Simulation summary

Within r2SCAN+rVV10, HgTeO3 (P21) is found to have a net magnetic moment of 0.00 μB per atom.